When InMo6S8 (space group R-3) is calculated with r2SCAN meta-GGA, the share of sunlight that a flat surface absorbs is 57 %, the transmittance of daylight through a film 200 nm thick is 0.0 %, the ratio of the second-greatest to the greatest of the three principal plasma energies is 0.73, the reflectance at 555 nm is 41 %, the plasmonic quality −ε1/ε2 at 555 nm is 0.00 and the contrast of the reflectance between polarisations at 555 nm is 1 points. We ran r2SCAN meta-GGA on Cu₆S₅ (space group R3̄, no. 148) (ISPIN = 1) and found that its calculated band gap is 0.00 eV.